Calculated properties

compound & symmetry & theory & result \\
\hline
AuAsTe & Cm & r2SCAN+rVV10 & absorption of a small sphere in water (400 to 700 nm) 17 μm²/μm³; absorption of a small sphere in water (700 to 1350 nm) 4.4 μm²/μm³ \\
BaLaCuS3 & Cmcm & r2SCAN+rVV10 & volume 24.8 Å³ per atom \\